DFT-r2SCAN predicts that CdZn7S4Se4 (space group P3m1) has a calculated Eg of 1.3 eV.
GW (G₀W₀@r2SCAN) gives tetragonal Ag₂Cu₂TiS₄ (space group No. 121) a calculated Eg of 2.1 eV.